First-principles data

When cubic Nb3 Rh1 (Fm-3m) is calculated with HSE06 hybrid DFT, the ΔEf is -0.3 eV atom⁻¹. When tetragonal Al2 Ru4 Ti1 W1 (P4/mmm) is calculated with HSE06 hybrid DFT, the ΔEf is -0.9 eV atom⁻¹. We ran OFR2 on ZrLiSi (P-6m2) and found that its ΔEf is -0.4 eV atom⁻¹. When tetragonal Cu1 Ga2 Ir2 Ti2 V1 (P-4m2) is calculated with HSE06 hybrid DFT, the ΔEf is -0.8 eV atom⁻¹. When orthorhombic Co4 Ta6 Ti1 V1 (Amm2) is calculated with DFT (PBEsol), the ΔEf is -0.2 eV atom⁻¹. We ran SG4 on tetragonal As1 Ge1 Rh2 Y1 (I4mm) and found that its ΔEf is -0.9 eV atom⁻¹. When Hg4SSeTe2 (P3m1) is calculated with PET-OMAD-S (machine-learned potential), the ΔEf is -0.1 eV atom⁻¹. When TaNb5AsP5 (Imm2) is calculated with MACE-MPA-0 (machine-learned potential), the ΔEf is -0.9 eV atom⁻¹. We ran vdW-DF on Cs2Na2SeTe (P4mm) and found that its ΔEf is -1.3 eV atom⁻¹. We ran DFT (PBEsol) on Fe3Co4Ge2 (P-3m1) and found that its ΔEf is -0.2 eV atom⁻¹. We ran HSE06 hybrid DFT on cubic Al1 Se1 (Fm-3m) and found that its ΔEf is -0.5 eV atom⁻¹. When tetragonal Ag1 Cu1 Zr4 (P4/mmm) is calculated with optB86b-vdW (remark: doubtful: it includes the strain energy of another functional's geometry), the ΔEf is -0.1 eV atom⁻¹. When tetragonal Ag1 In5 La1 (P4/mmm) is calculated with r2SCAN meta-GGA, the ΔEf is -0.4 eV atom⁻¹. We ran HSE06 hybrid DFT on tetragonal B1 Ni1 Rh2 Sc1 (P4/mmm) and found that its ΔEf is -0.9 eV atom⁻¹. We ran r2SCAN+rVV10 on trigonal Ni1 P1 Se1 (P3m1) and found that its ΔEf is -0.2 eV atom⁻¹. When rhombohedral Hg4 Pb1 Se2 Te3 (R3m) is calculated with MACE-MPA-0 (machine-learned potential), the ΔEf is -0.2 eV atom⁻¹. We ran DFT (PBEsol) on tetragonal Mo1 Ta2 Zn1 (P4/mmm) and found that its ΔEf is -0.1 eV atom⁻¹. We ran DFT (PBEsol) on tetragonal Ge1 Hf2 Nb2 Si1 (P4mm) and found that its ΔEf is -0.4 eV atom⁻¹. When rhombohedral As1 Ba3 Be3 H3 P2 (R3) is calculated with SG4 (remark: doubtful: it includes the strain energy of another functional's geometry), the ΔEf is -0.7 eV atom⁻¹. We ran HSE06 hybrid DFT on monoclinic Cu1 Mo3 (P2/m) and found that its ΔEf is 0.3 eV atom⁻¹. We ran DFT-LDA on rhombohedral Se3 Ti2 (R-3c) (remark: doubtful: it includes the strain energy of another functional's geometry) and found that its ΔEf is -1.2 eV atom⁻¹. We ran AM05 on tetragonal In1 Sc1 Zr1 (I4mm) and found that its ΔEf is -0.3 eV atom⁻¹. We ran PET-OMAD-S (machine-learned potential) on tetragonal Pb1 Se4 Sr4 Te1 (I4/m) and found that its ΔEf is -1.7 eV atom⁻¹. When ZnCdSi2P3As (P1) is calculated with SG4 (remark: doubtful: it includes the strain energy of another functional's geometry), the ΔEf is -0.2 eV atom⁻¹. When rhombohedral Au1 Cu2 Ni1 (R3m) is calculated with r2SCAN+rVV10, the ΔEf is 0.1 eV atom⁻¹. When cubic Ge1 Pt1 Sn1 (F-43m) is calculated with r2SCAN meta-GGA, the ΔEf is -0.3 eV atom⁻¹. We ran SevenNet-l3i5 (machine-learned potential) on orthorhombic Bi1 Cd1 Eu1 K2 Sb1 (I2_12_12_1) and found that its ΔEf is -0.6 eV atom⁻¹. When tetragonal Ba3 In2 O6 (I4/mmm) is calculated with HSE06 hybrid DFT (remark: doubtful: it includes the strain energy of another functional's geometry), the ΔEf is -2.2 eV atom⁻¹. We ran PET-OMAD-S (machine-learned potential) on GaAlB2N4 (Pm) and found that its ΔEf is -1.0 eV atom⁻¹. When tetragonal Ag2 Au2 La1 (I4/mmm) is calculated with SOGGA, the ΔEf is -0.4 eV atom⁻¹. When cubic As1 H1 Ti1 (F-43m) is calculated with rVV10, the ΔEf is 0.0 eV atom⁻¹. We ran r2SCAN+D3(BJ)-ATM on L11 PdPt and found that its ΔEf is 0.0 eV atom⁻¹.